Relaxed structures from a DFT study of interstitial O near the interface of amorphous HfO2 on monolayer WSe2

They can include metastable forms and reference structures, such as a clean host or a free molecule. Learned potentials proposed many of the starting structures, and made any amorphous part.

A periodic cell (H16Hf100O209Se64W32, charge -1, net moment 1 μB), relaxed in HSE06+D3(BJ):
421
Lattice="13.1978 11.4296 0 -13.1978 11.4296 0 0 0 20.1295" pbc="T T T"
Se -2.913 3.454 1.53
Se 0.343 3.465 1.544
Se -4.586 6.339 1.505
Se -1.273 6.319 1.534
Se 5.261 6.335 1.542
Se -9.607 9.174 1.534
Se -6.23 9.188 1.501
Se -2.907 9.186 1.52
Se -11.265 12.036 1.53
Se -4.545 12.049 1.466
Se 8.621 12.036 1.543
Se -7.926 12.067 1.504
Se -1.244 12.053 1.549
Se -6.241 14.904 1.478
Se -2.892 14.894 1.519
Se 6.943 14.883 1.528
Se 5.253 17.735 1.537
Se -4.575 17.788 1.52
Se 3.609 3.451 1.551
Se 1.992 6.339 1.577
Se 0.372 9.187 1.57
Se 3.623 9.229 1.606
Se 6.975 9.215 1.566
Se 10.273 9.197 1.559
Se 2.001 12.03 1.61
Se 11.897 12.042 1.558
Se 5.287 12.062 1.605
Se 0.368 14.889 1.569
Se 3.625 14.862 1.6
Se -1.27 17.744 1.556
Se 1.985 17.739 1.578
Se 0.339 20.601 1.557
W -4.584 8.248 3.148
W -7.911 8.254 3.138
W -9.597 11.076 3.13
W -6.217 11.111 3.108
W -4.579 13.946 3.128
W -6.237 16.805 3.138
W 6.957 16.809 3.149
W -1.297 2.514 3.21
W 1.981 2.497 3.205
W -2.936 5.373 3.164
W 0.34 5.366 3.205
W 3.63 5.354 3.197
W -1.289 8.22 3.193
W 2.002 8.235 3.241
W 8.618 8.245 3.196
W 5.298 8.252 3.187
W -2.92 11.097 3.155
W 0.353 11.08 3.246
W 6.975 11.111 3.216
W 10.259 11.095 3.216
W -1.289 13.942 3.212
W -7.887 13.968 3.157
W 5.309 13.971 3.232
W 8.62 13.952 3.174
W -2.935 16.797 3.173
W 0.342 16.79 3.226
W 3.628 16.787 3.215
W -1.297 19.647 3.211
W 1.989 19.653 3.213
W 0.333 22.508 3.218
W 3.649 11.099 3.272
W 1.988 13.931 3.256
Se 3.645 3.441 4.839
Se -2.951 3.488 4.84
Se -4.595 6.343 4.793
Se 5.312 6.316 4.788
Se -9.535 9.198 4.827
Se -6.247 9.216 4.778
Se -2.951 9.196 4.821
Se 6.96 9.186 4.848
Se -4.575 12.042 4.775
Se -7.84 12.055 4.758
Se -6.213 14.906 4.778
Se -2.972 14.894 4.826
Se 7.001 14.934 4.819
Se -4.599 17.74 4.808
Se 5.312 17.785 4.782
Se 0.346 3.468 4.862
Se -1.314 6.319 4.851
Se 1.986 6.305 4.857
Se 0.335 9.164 4.886
Se 3.669 9.168 4.895
Se 10.257 9.182 4.868
Se -11.19 12.02 4.851
Se -1.319 12.039 4.867
Se 1.988 12.031 4.921
Se 11.901 12.047 4.877
Se 5.343 12.074 4.897
Se 8.62 12.069 4.862
Se 0.328 14.9 4.89
Se 3.639 14.901 4.886
Se -1.318 17.742 4.869
Se 1.984 17.754 4.866
Se 0.346 20.602 4.873
O -6.859 12.28 6.315
H 5.805 6.668 7.044
H -7.369 6.708 7.053
H 2.826 5.755 7.157
H 2.848 17.174 7.155
H -4.687 7.074 7.346
O -7.775 14.899 7.299
O 5.463 14.883 7.265
H -4.69 18.467 7.325
H 0.394 0.36 7.534
H 0.393 11.793 7.537
O 3.526 6.129 7.7
O 0.168 10.863 7.689
O 3.554 17.549 7.69
O 0.16 22.293 7.695
O 0.966 2.114 7.771
O -2.193 2.516 7.839
O 0.963 13.525 7.781
O -2.212 13.973 7.827
O 6.134 6.342 7.888
O -7.049 6.352 7.889
O 8.427 7.729 7.99
O -4.773 7.755 8.02
Hf -7.204 13.124 8.046
Hf 5.974 13.184 8.109
O -10.347 9.398 8.192
O 2.83 9.408 8.206
O -9.178 12.394 8.296
O 4.042 12.413 8.285
O -0.1 5.074 8.483
O 7.978 12.808 8.462
O -0.086 16.48 8.491
Hf -0.481 3.197 8.62
O 1.056 7.694 8.565
O -5.176 12.811 8.575
Hf -0.494 14.602 8.625
O 1.063 19.118 8.554
Hf 5.02 4.71 8.744
Hf 5.009 16.17 8.717
O -1.245 8.657 8.94
O 6.047 11.164 8.94
O -1.243 20.071 8.91
O -2.497 17.822 9.041
O -2.503 6.416 9.061
Hf 3.01 7.536 9.121
Hf 0.678 9.67 9.106
O -7.179 11.212 9.119
Hf -10.778 13.346 9.084
Hf 2.414 13.341 9.094
O 3.193 15.246 9.135
Hf 3.013 18.982 9.111
Hf 0.668 21.096 9.111
O 3.169 3.821 9.162
O -8.171 8.545 9.343
O 5.01 8.548 9.333
Hf -9.123 10.517 9.307
Hf 4.09 10.501 9.289
Hf -3.259 13.466 9.35
Hf -3.168 19.681 9.316
Hf -3.172 8.278 9.354
Hf 9.951 13.473 9.367
Hf -6.356 7.517 9.497
Hf 6.838 7.513 9.469
Hf -0.44 6.712 9.582
O -4.397 15.185 9.642
O 8.788 15.194 9.623
Hf -0.439 18.127 9.563
O -3.298 11.227 9.735
O 9.885 11.254 9.731
O 5.834 14.37 9.704
O 8.143 9.217 9.844
O -11.093 11.412 9.806
O 2.124 11.417 9.821
O -7.362 14.456 9.759
O -5.066 9.216 9.893
Hf 7.829 11.245 9.877
Hf -5.37 11.257 9.939
O 0.847 2.941 10.237
O 4.066 6.066 10.237
O -1.387 12.787 10.224
O 0.874 14.38 10.234
O -6.69 17.016 10.197
O 6.49 16.952 10.18
O 4.074 17.481 10.22
O -1.436 1.354 10.301
O -1.885 3.655 10.328
O -1.868 15.088 10.345
Hf -3.255 5.202 10.615
O 1.627 6.242 10.622
O 2.263 9.048 10.638
Hf -3.26 16.621 10.619
O 1.639 17.679 10.62
O 2.274 20.476 10.617
O -4.365 18.484 10.735
O -4.378 7.052 10.76
O -0.127 10.583 10.923
O -0.126 22.022 10.922
Hf 2.382 4.373 11.014
Hf -5.883 14.725 11.04
Hf 7.318 14.767 11.031
Hf 2.387 15.806 11.003
O 8.378 12.897 11.096
O -10.015 13.539 11.129
O 3.209 13.574 11.118
O -0.064 8.028 11.224
O -4.792 12.868 11.173
O -0.063 19.469 11.195
O -2.687 20.435 11.217
O -2.687 8.997 11.265
Hf -2.009 11.146 11.318
O -1.611 6.077 11.421
O -8.935 10.764 11.386
O 4.316 10.778 11.351
Hf 11.18 11.117 11.354
O -1.604 17.518 11.397
O -6.805 7.86 11.599
O 6.407 7.884 11.574
O -6.116 10.494 11.746
O 7.094 10.517 11.687
Hf -0.547 2.643 11.815
Hf -11.482 11.013 11.835
Hf 1.697 10.972 11.849
Hf -0.535 14.096 11.797
Hf 5.258 6.088 11.889
Hf 5.236 17.512 11.9
O -4.336 4.358 12.128
Hf 1.739 7.735 12.145
Hf -4.733 8.774 12.11
Hf 8.477 8.763 12.065
O -4.314 15.782 12.142
Hf 1.727 19.18 12.124
O -6.901 13.335 12.339
O 6.289 13.353 12.304
O 0.889 4.214 12.399
O 3.793 4.692 12.389
Hf -8.807 12.724 12.435
Hf 4.388 12.723 12.425
O 0.906 15.659 12.398
O 3.784 16.117 12.393
O 3.844 7.825 12.481
O -6.837 15.885 12.522
O 6.359 15.898 12.518
O 3.822 19.239 12.482
Hf -7.914 9.383 12.623
Hf 5.307 9.382 12.601
O 0.767 1.243 12.661
Hf -1.48 7.659 12.684
O -1.947 12.72 12.664
O 0.757 12.664 12.663
Hf -1.478 19.088 12.661
O 11.279 12.661 12.768
O -3.821 10.654 12.931
O 9.387 10.678 12.888
Hf 7.644 11.966 13.124
O 1.388 9.473 13.184
Hf -5.546 11.958 13.17
O 1.373 20.938 13.167
O -1.439 3.709 13.325
O 2.95 11.603 13.348
O -1.388 15.141 13.347
O -10.249 11.616 13.369
O -3.429 19.492 13.506
O 0.456 7.04 13.584
O -3.443 8.085 13.577
O -7.604 11.297 13.641
O 5.614 11.306 13.618
O 0.459 18.506 13.585
O -6.048 8.939 13.736
O 7.188 8.948 13.698
O -1.266 20.957 13.679
O -1.223 9.476 13.754
O -4.613 13.684 13.838
O 8.573 13.694 13.792
Hf -5.328 15.663 13.936
Hf 7.86 15.666 13.937
O -9.505 13.92 13.992
O 3.686 13.905 13.991
Hf -0.001 5.028 14.111
O -5.211 6.229 14.142
O 5.285 6.326 14.058
Hf 0.052 16.471 14.14
O -5.179 17.66 14.111
O 5.234 17.735 14.07
O -1.771 6.203 14.174
Hf -2.635 13.824 14.235
O -1.736 17.63 14.157
Hf -2.661 2.397 14.267
Hf 4.316 4.371 14.417
Hf 4.281 15.784 14.43
Hf -11.319 12.984 14.466
Hf 1.867 12.957 14.463
O 2.754 5.617 14.604
O -8.399 9.007 14.641
O 4.866 9.007 14.625
O 2.688 17.016 14.598
O 0.652 3.106 14.835
Hf -2.9 9.972 14.807
Hf 10.257 10.032 14.775
O 0.686 14.55 14.859
Hf -6.577 7.547 15.099
Hf 6.68 7.551 15.082
Hf 0.392 9.348 15.133
O 7.695 11.378 15.113
O -6.936 15.314 15.092
O 6.239 15.287 15.065
Hf 0.354 20.863 15.058
O -3.584 4.265 15.161
Hf -3.45 6.493 15.204
O -5.538 11.433 15.165
O -2.745 12.015 15.165
O -3.584 15.69 15.161
Hf -3.419 17.925 15.167
Hf 3.49 18.719 15.246
Hf 3.566 7.312 15.251
O 10.214 12.079 15.314
O -11.97 11.259 15.451
O 1.218 11.251 15.453
Hf 5.648 10.745 15.561
Hf -7.591 10.763 15.584
O 2.218 8.685 15.781
O 2.049 20.018 15.774
O -3.021 19.79 15.941
O -2.976 8.307 16.031
O -1.26 21.756 16.028
O -1.708 2.59 16.124
O -0.056 5.153 16.122
O -1.708 14.036 16.11
O -1.231 10.196 16.164
O -0.046 16.612 16.167
O -8.029 7.102 16.408
O 5.247 7.119 16.413
O -5.216 18.292 16.447
O 2.271 2.096 16.482
O 4.232 3.978 16.529
O -5.262 6.917 16.468
O 2.293 13.503 16.482
O 4.231 15.412 16.539
O -6.577 9.372 16.627
O 6.703 9.376 16.602
O -0.032 7.873 16.663
O -7.153 12.581 16.708
O 6.082 12.575 16.651
O -9.202 11.106 16.828
O 4.039 11.084 16.816
O -0.316 19.449 16.842
Hf 0.227 3.222 16.901
Hf 8.316 12.208 16.941
O -5.087 14.297 16.923
O 8.135 14.283 16.873
Hf 0.229 14.647 16.915
O -3.639 10.64 17.028
Hf -4.961 12.215 17.021
O 3.013 6.598 17.073
Hf -1.79 11.999 17.074
Hf -7.016 14.841 17.087
Hf 6.193 14.79 17.053
O -2.981 17.262 17.099
O 2.926 18.009 17.064
O -3.079 5.833 17.155
O 9.625 10.61 17.188
Hf 11.392 12.006 17.154
Hf -3.099 3.731 17.296
Hf -3.115 15.147 17.261
Hf -11.266 11.599 17.417
Hf 1.945 11.573 17.404
O 0.075 1.195 17.613
O 0.075 12.61 17.586
Hf -0.756 6.193 17.829
Hf 1.756 8.012 17.819
Hf 1.662 19.432 17.825
Hf -2.381 20.34 17.799
Hf -2.609 8.987 17.901
O -3.246 13.083 17.947
Hf -0.834 17.547 17.911
O 9.966 13.119 18.014
O 6.446 16.555 18.012
Hf 3.201 3.145 18.085
O -1.29 4.155 18.143
Hf 3.208 14.526 18.085
O -6.73 16.578 18.054
Hf 4.771 6.487 18.231
O -1.306 15.523 18.174
Hf 4.693 17.868 18.209
Hf -5.082 6.391 18.324
O 1.39 9.945 18.29
Hf -5.009 17.874 18.326
O 1.388 21.383 18.298
O 1.41 3.79 18.363
Hf 5.089 11.924 18.426
O 1.414 15.17 18.384
O 7.317 11.489 18.543
Hf -8.152 11.958 18.464
O 8.885 8.38 18.613
Hf -6.249 9.393 18.596
Hf 7.104 9.438 18.555
O -5.924 11.444 18.599
O -4.414 8.386 18.686
O 11.761 10.539 18.709
O -7.993 14.031 18.677
O 5.224 14 18.654
O -1.827 7.513 18.843
O -1.625 10.626 18.762
O 3.12 12.546 18.791
O -10.106 12.589 18.796
O 0.831 6.633 18.863
O -6.799 7.449 18.92
O 6.492 7.502 18.916
O 3.663 8.089 18.948
O -4.184 16.014 18.935
O 0.794 18.043 18.88
O -1.925 18.84 18.938
O 3.58 19.482 18.91
H -0.491 21.84 18.894
O -4.237 4.545 18.953
H -0.704 10.476 19.016
O 3.628 4.993 19.134
H -9.135 8.886 19.138
O 3.598 16.377 19.148
H 2.714 5.32 19.218
H 4.172 8.916 19.159
O -8.03 10.087 19.171
O 5.285 10.09 19.174
H 2.677 16.681 19.244
H -4.723 15.442 19.489
H 8.441 15.383 19.505

A periodic cell (H16Hf100O209Se64W32, charge -2), relaxed in HSE06+D3(BJ):
421
Lattice="13.1978 11.4296 0 -13.1978 11.4296 0 0 0 20.1295" pbc="T T T"
Se -6.217 14.934 1.541
Se -2.882 3.505 1.557
Se 0.383 3.504 1.571
Se 3.651 3.481 1.591
Se -4.566 6.394 1.553
Se -1.258 6.378 1.562
Se 2.013 6.388 1.583
Se 5.291 6.372 1.558
Se -2.896 9.248 1.585
Se 0.382 9.246 1.602
Se 10.314 9.238 1.587
Se -9.555 9.25 1.631
Se -6.21 9.251 1.583
Se 3.642 9.28 1.616
Se 7.008 9.257 1.579
Se -11.185 12.069 1.613
Se -7.886 12.105 1.596
Se -4.539 12.09 1.561
Se -1.243 12.101 1.617
Se 2.016 12.087 1.648
Se 5.312 12.113 1.629
Se 8.655 12.084 1.561
Se 11.949 12.081 1.59
Se -2.872 14.937 1.578
Se 0.391 14.941 1.625
Se 6.968 14.938 1.564
Se -4.543 17.822 1.553
Se -1.231 17.789 1.611
Se 2.024 17.8 1.644
Se 5.279 17.793 1.602
Se 0.391 20.65 1.613
Se 3.651 14.922 1.651
W -1.264 2.56 3.235
W -6.211 5.425 3.201
W -2.908 5.42 3.199
W 0.365 5.417 3.219
W 3.646 5.403 3.209
W -7.875 8.296 3.224
W -4.556 8.293 3.216
W -1.265 8.271 3.236
W 5.321 8.302 3.193
W 8.647 8.29 3.217
W -2.91 11.146 3.243
W 10.293 11.142 3.239
W -6.201 11.16 3.218
W 7.005 11.155 3.23
W -7.866 14.013 3.228
W -4.554 13.999 3.203
W 8.651 13.996 3.199
W -6.212 16.85 3.173
W -2.907 16.847 3.221
W 2.014 2.55 3.252
W 2.025 8.283 3.255
W -12.821 11.126 3.272
W -9.523 11.144 3.268
W 0.376 11.129 3.291
W 3.673 11.144 3.293
W -1.265 13.995 3.273
W 2.015 13.98 3.305
W 5.339 14.016 3.268
W 0.374 16.842 3.284
W 3.662 16.837 3.28
W -1.261 19.698 3.255
W 2.028 19.712 3.287
Se -4.559 6.375 4.846
Se 5.319 6.369 4.785
Se -6.191 14.968 4.841
Se -4.58 17.797 4.842
Se -2.919 3.529 4.866
Se 0.367 3.529 4.889
Se 3.666 3.515 4.883
Se -1.279 6.361 4.881
Se 2.005 6.357 4.867
Se -9.497 9.237 4.92
Se -6.209 9.249 4.864
Se -2.916 9.231 4.889
Se 0.372 9.206 4.921
Se 3.696 9.21 4.908
Se 6.982 9.231 4.859
Se 10.28 9.234 4.895
Se -11.172 12.086 4.924
Se -7.842 12.116 4.886
Se -4.564 12.111 4.881
Se -1.284 12.089 4.929
Se 5.373 12.108 4.916
Se 8.649 12.111 4.881
Se 11.924 12.099 4.907
Se 0.362 14.949 4.945
Se 3.676 14.937 4.936
Se -2.94 14.958 4.888
Se 7.038 14.967 4.854
Se -1.291 17.798 4.919
Se 2.011 17.804 4.926
Se 5.352 17.813 4.857
Se 0.37 20.656 4.931
Se 2.023 12.071 4.959
H 5.683 6.94 6.931
H 2.91 16.952 7.143
H -7.408 6.703 7.179
H 2.665 5.726 7.299
O -7.726 14.943 7.342
O 5.561 14.899 7.3
H -4.752 18.57 7.3
H -4.793 7.221 7.397
H 0.29 0.36 7.558
O 3.425 6.212 7.635
H 0.324 11.769 7.586
O 3.56 17.458 7.638
O 0.952 2.099 7.722
O 6.035 6.581 7.749
O 0.003 22.307 7.709
O 0.05 10.854 7.751
O 0.918 13.481 7.776
O -2.311 13.937 7.827
O -2.222 2.508 7.85
O 8.392 7.826 7.973
O -4.804 7.941 8.034
O -7.078 6.509 8.066
O -10.597 9.372 8.111
Hf 5.966 13.138 8.104
O 2.729 9.453 8.211
O -9.082 12.307 8.284
O 3.994 12.395 8.251
O -0.107 5.054 8.445
O 0.984 7.706 8.543
O -5.413 12.775 8.51
O 7.975 12.783 8.452
Hf -7.344 13.375 8.461
O -0.194 16.397 8.48
O 0.893 19.04 8.45
Hf -0.499 3.177 8.602
Hf 4.977 4.955 8.632
Hf -0.569 14.507 8.63
Hf 5.042 16.148 8.767
O -7.045 10.221 8.862
O 6.02 11.123 8.948
O -1.336 20.032 8.886
O 3.158 3.845 9.011
O -1.308 8.609 8.966
Hf -10.777 13.369 9.017
O -2.597 17.768 9.017
Hf 2.814 18.822 9.025
O -2.555 6.329 9.068
Hf 2.909 7.587 9.123
Hf 2.384 13.348 9.083
O 3.197 15.216 9.096
Hf 0.558 21.042 9.056
Hf 0.576 9.655 9.16
Hf -9.265 10.375 9.204
Hf -6.621 8.247 9.254
O -8.625 8.397 9.295
O 4.885 8.586 9.321
Hf 4.017 10.535 9.292
Hf -3.226 19.646 9.348
Hf 6.739 7.717 9.398
Hf -3.204 8.185 9.437
Hf -3.316 13.478 9.395
Hf 9.932 13.478 9.4
Hf -0.544 18.052 9.53
Hf -0.46 6.662 9.587
O -11.09 11.441 9.723
O 5.782 14.17 9.743
O -4.521 15.155 9.651
O 8.782 15.184 9.682
O 9.869 11.276 9.77
O -3.434 11.362 9.772
O -7.444 14.887 9.818
O 8.151 9.251 9.884
Hf 7.813 11.28 9.904
O 2.094 11.457 9.871
O 6.413 5.883 10.044
O -4.943 9.266 10.022
Hf -5.556 11.286 9.969
O -1.382 12.815 10.148
O 0.877 2.911 10.176
O 3.96 6.035 10.198
O 0.852 14.399 10.221
O 3.984 17.397 10.211
O -1.431 1.351 10.3
O -1.86 3.65 10.33
O -1.97 15.066 10.348
O 6.374 16.606 10.288
O -7.267 12.516 10.4
O 1.585 17.658 10.522
O 2.168 20.462 10.521
O 1.578 6.256 10.587
O 2.221 9.073 10.629
Hf -3.359 16.603 10.619
Hf -3.244 5.178 10.681
O -4.346 18.489 10.815
Hf 2.438 4.378 10.943
O -0.128 22.007 10.875
O -4.149 7.057 11.004
O -0.182 10.625 10.955
O -9.954 13.631 11.037
Hf 2.419 15.788 10.993
O 8.344 12.893 11.118
O 3.186 13.637 11.133
Hf -5.938 14.6 11.111
Hf 7.228 14.814 11.058
O -0.114 19.424 11.147
O -0.069 8.07 11.203
O -2.695 20.441 11.229
O -6.899 7.922 11.326
O -2.632 9.083 11.301
O -8.985 10.616 11.283
O 4.311 10.807 11.349
Hf -2.081 11.198 11.295
O -4.775 12.864 11.263
O -1.521 6.055 11.405
Hf 11.192 11.099 11.36
O -1.677 17.489 11.378
O 6.385 7.983 11.544
O 7.077 10.541 11.715
Hf -11.436 11.025 11.723
Hf -0.517 2.626 11.783
Hf 5.254 6.156 11.818
O -6.1 10.472 11.806
Hf -0.53 14.135 11.789
Hf 5.242 17.497 11.822
Hf 1.638 10.993 11.879
Hf 1.708 19.163 12.037
Hf 1.725 7.738 12.138
Hf -4.691 8.797 12.132
Hf 8.475 8.785 12.088
O -4.316 15.627 12.142
O -4.375 4.331 12.164
Hf -8.617 12.682 12.166
O 0.922 4.205 12.332
O 3.81 4.748 12.342
O 3.834 7.851 12.433
Hf 4.38 12.735 12.411
O 6.277 13.387 12.38
O 0.92 15.694 12.394
O -6.772 16.029 12.426
O 3.785 16.139 12.399
O 3.785 19.221 12.429
O 0.811 1.234 12.587
Hf -7.955 9.345 12.597
Hf 5.295 9.416 12.612
O -1.961 12.774 12.604
Hf -1.496 19.065 12.637
Hf -1.489 7.674 12.663
O 0.735 12.704 12.69
O -6.807 13.543 12.74
O 6.306 15.901 12.664
O 11.325 12.635 12.775
O 9.384 10.673 12.918
O -3.792 10.66 12.984
Hf 7.64 11.978 13.141
O 1.438 20.959 13.072
O 1.396 9.469 13.196
O -10.156 11.691 13.163
Hf -5.512 11.972 13.21
O -1.436 3.696 13.281
O 2.93 11.635 13.339
O -1.347 15.161 13.364
O 0.454 7.008 13.541
O 0.486 18.506 13.532
O -3.42 19.502 13.542
O -3.429 8.13 13.642
O -7.603 11.271 13.577
O 5.594 11.32 13.637
O -1.24 20.964 13.584
O -6.127 8.801 13.652
O 7.19 8.943 13.713
O -1.174 9.415 13.831
O 8.602 13.675 13.83
O -9.418 13.946 13.859
Hf -5.312 15.597 13.922
Hf -0.003 5.015 14.042
O 5.3 6.367 14.003
O -4.523 13.62 14.001
O 3.704 13.921 13.997
Hf 7.886 15.64 13.977
O 5.227 17.783 14.033
O -1.79 6.194 14.131
O -5.143 17.608 14.117
O -5.186 6.208 14.181
Hf 0.083 16.487 14.175
O -1.705 17.635 14.16
Hf -2.63 2.369 14.258
Hf 4.35 4.375 14.34
Hf -11.192 13.045 14.324
Hf -2.561 13.815 14.254
Hf 4.369 15.791 14.398
Hf 1.882 12.988 14.483
O 2.788 5.615 14.58
O -8.463 9.015 14.634
O 4.862 9.013 14.628
O 2.724 16.975 14.631
O 0.698 3.103 14.753
Hf -2.859 9.94 14.841
Hf 10.318 10.001 14.779
O 0.695 14.574 14.893
Hf 0.455 20.996 14.867
Hf -6.59 7.503 15.105
Hf 6.704 7.517 15.055
O 7.674 11.386 15.134
O -2.517 11.967 15.108
O 6.282 15.309 15.144
O -6.922 15.378 15.081
O -3.545 4.245 15.19
Hf -3.428 6.486 15.223
Hf 3.594 7.301 15.24
Hf 0.423 9.342 15.178
O -5.536 11.365 15.165
O -3.558 15.688 15.162
Hf -3.396 17.902 15.18
Hf 3.45 18.702 15.247
O -11.814 11.295 15.318
O 10.217 12.056 15.312
Hf -7.598 10.749 15.529
O 1.226 11.267 15.464
Hf 5.649 10.743 15.574
O 1.902 19.934 15.749
O 2.261 8.683 15.787
O -1.135 21.799 15.908
O -2.937 19.765 15.963
O -1.673 2.557 16.098
O -0.071 5.127 16.058
O -2.949 8.275 16.083
O -1.694 14.038 16.141
O -0.07 16.625 16.227
O -1.192 10.126 16.28
O 2.317 2.104 16.404
O -8.06 7.052 16.399
O 5.278 7.085 16.395
O -5.186 18.315 16.446
O 4.25 3.983 16.495
O -5.267 6.909 16.494
O 2.305 13.504 16.498
O 0.041 7.809 16.633
O -6.612 9.346 16.609
O 6.691 9.367 16.615
O 4.259 15.405 16.562
O -7.146 12.574 16.667
O 6.088 12.574 16.691
Hf 0.26 3.202 16.813
O -9.182 11.09 16.791
O 4.044 11.083 16.836
O -3.624 10.643 16.948
Hf 8.355 12.178 16.946
O -5.089 14.29 16.924
O 8.155 14.253 16.917
Hf 0.228 14.661 16.947
Hf -4.968 12.206 17.008
O 3.042 6.579 17.066
Hf -1.758 11.987 17.071
Hf 11.429 11.962 17.121
Hf -7.012 14.846 17.058
Hf 6.213 14.779 17.105
O -2.998 17.236 17.127
O 2.891 18.039 17.087
O -0.453 19.384 17.117
O -3.071 5.82 17.177
O 9.713 10.567 17.155
Hf -3.069 3.709 17.296
Hf -11.236 11.606 17.334
Hf -3.124 15.129 17.268
Hf 1.954 11.567 17.416
O 0.124 1.171 17.536
O 0.091 12.605 17.616
Hf -0.73 6.178 17.791
Hf 1.787 7.984 17.819
Hf -2.617 9 17.934
O -3.254 13.051 17.916
Hf 1.582 19.412 17.85
Hf -2.349 20.253 17.858
Hf 3.212 3.143 18.027
O 10.019 13.088 18.002
O -6.701 16.564 18.043
O -1.255 4.137 18.105
Hf 3.221 14.527 18.09
O 6.448 16.554 18.065
Hf -0.862 17.505 18.063
Hf 4.8 6.458 18.214
O -1.325 15.468 18.226
Hf 4.669 17.875 18.222
O 1.404 21.392 18.233
O 1.423 3.782 18.291
Hf -5.083 6.379 18.337
O 1.419 9.919 18.278
Hf -4.967 17.868 18.322
Hf 5.094 11.922 18.443
Hf -8.149 11.955 18.416
O 1.425 15.168 18.411
O 7.363 11.453 18.546
O 8.872 8.387 18.627
Hf -6.277 9.377 18.573
Hf 7.088 9.414 18.557
O -5.914 11.429 18.577
O -4.427 8.395 18.71
O 11.842 10.48 18.659
O -10.102 12.582 18.74
O -7.983 14.018 18.651
O 5.224 13.994 18.702
O -1.775 7.53 18.815
O -1.701 10.668 18.823
O 3.127 12.543 18.805
H -0.396 21.783 18.778
O 0.848 6.6 18.852
O -6.82 7.451 18.935
O 6.502 7.472 18.924
O -4.214 4.538 18.966
O 3.69 8.053 18.961
O -4.188 15.989 18.959
O 0.803 18.01 18.982
O 3.542 19.469 18.958
O 3.645 4.968 19.128
H -0.796 10.525 19.123
O -2.067 18.716 19.065
H 2.734 5.303 19.204
H -9.187 8.874 19.189
H 4.185 8.884 19.179
O -8.028 10.109 19.185
O 5.288 10.095 19.208
O 3.594 16.384 19.171
H 2.671 16.681 19.269
H -4.766 15.423 19.478
H 8.462 15.372 19.511
